DFT-PBEsol run on orthorhombic In3 Pb1 Ru2 [Fmmm] finished: computed band-gap energy = 0.0 eV